Simulation summary

According to r²SCAN, BaGeTeO6 (space group P-6c2) has a vib. free energy (50 K) of 72 meV per atom, a vib. free energy (100 K) of 70 meV per atom, a vib. free energy (200 K) of 61 meV per atom, a vib. free energy (298 K) of 44 meV per atom, a vib. free energy (600 K) of -40 meV per atom and a vib. free energy (1000 K) of -206 meV per atom. At the r²SCAN+U level, NiV$_2$O$_6$·4H$_2$O (space group C2/c) (remark: has imaginary modes) shows a most imaginary phonon frequency of -38 cm^-1, a high-frequency edge of the phonon DOS of 3657 cm^-1 and a highest long-wavelength LO phonon frequency ω$_{LO}$ of 3657 cm^-1. At the r²SCAN level, GaZnON (space group Pca2$_1$) shows a frequency of the most intense Raman mode of 248 cm^-1, a % of total integrated Raman intensity in the dominant peak of 41, a differential Raman cross section per unit volume of the strongest line of 120 ×10⁻⁹ per cm per sr, a Raman efficiency (total) of 290 ×10⁻⁹ per cm per sr and an average electronic dielectric constant of 4.84. According to r²SCAN, MgIn2TiO6 (space group R3) (at 300 K) has a lattice thermal conductivity (κ$_l$) along [100] of 8.5 W m⁻¹ K⁻¹, a lattice thermal conductivity κ$_l$ in the b direction of 8.5 W m⁻¹ K⁻¹ and a κ$_L$ along c of 7.9 W m⁻¹ K⁻¹.